When AlInNa<sub>2</sub>Te<sub>4</sub> (space group I-4, no. 82) is calculated with r2SCAN, the cell volume per atom is 36.1 Å³ per atom.